Calculated properties

1. ThTe3 (Cmcm): rev-vdW-DF2 magnetic moment per atom 0.00 μB per atom
2. TiBH (R-3m): r²SCAN magnetic moment per atom 0.00 μB per atom